Calculated properties

strontium zinc arsenide (Sr2ZnAs2) (No. 72) was studied in r²SCAN+rVV10, where its electron density of states mass equals 0.71 m_e, its effective density of conduction states at 300 K equals 1.5e+19 per cm³, its distance to the next conduction band equals 0.29 eV, its hole mass equals 0.63 m_e, its hole density of states mass equals 0.86 m_e and its effective density of valence states at 300 K equals 2e+19 per cm³. the Lu-Sn compound Lu5Sn3 (No. 193) was studied in r2SCAN, where its mean Bader charge (Lu) equals 1.27 e and its mean Bader charge (Sn) equals -2.12 e. Mn3Ir5 (Cmmm) was studied in r2SCAN, where its volume equals 13.8 Å³ per atom. Within r2SCAN, CrAu12Zn3 (P4/mmm) is found to have a resistivity times mean free path along worst axis of 12.5 ×10⁻¹⁶ Ω m² and a spin polarisation of current of 6 %. Within r2SCAN, the Sr-Rh-Ir compound Sr2Rh3Ir (No. 166) is found to have a permittivity at 633 nm (ε1) of -15 and a permittivity at 633 nm (ε2) of 22. Within r2SCAN, Y6SbP3S2 (No. 12) is found to have a bulk modulus of 85 GPa. Within r2SCAN, NiPd2Sb2 (Ibam) is found to have a reflectance (450 nm) of 58 %, a reflectance (550 nm) of 58 %, a reflectance (633 nm) of 62 % and a reflectance (650 nm) of 62 %. strontium magnesium platinum germanide (SrMg2PtGe) (No. 107) was studied in r2SCAN, where its absorption of a small sphere in water (400 to 700 nm) equals 18 μm²/μm³ and its absorption of a small sphere in water (700 to 1350 nm) equals 5.9 μm²/μm³. Sr2ZnReO6 (P21/c) was studied in r2SCAN, where its density equals 6.99 g/cm³. lanthanum magnesium antimonide (La6Mg5Sb) (No. 65) was studied in r2SCAN, where its colour CIELAB (L*) equals 81, its colour CIELAB (a*) equals 0.00, its colour CIELAB (b*) equals 8 and its colour CIELAB (C*) equals 8. magnesium niobium selenide (MgNb2Se4) (No. 12) was studied in HSE06, where its calculated band gap equals 0.00 eV. Within HSE06, rubidium yttrium plutonium sulfide (Rb2YPuS4) (No. 10) is found to have a calculated least direct gap of 2.07 eV.